formula & space group & case & method & volume [Å³ per atom] \\
\hline
ZnHf$_2$N & P6$_3$/mmc, #194 & pressurized to 6 GPa & rev-vdW-DF2 & 14.9 \\
GaSb & - & pressurized to 3 GPa & HSE06 hybrid DFT & 27.5 \\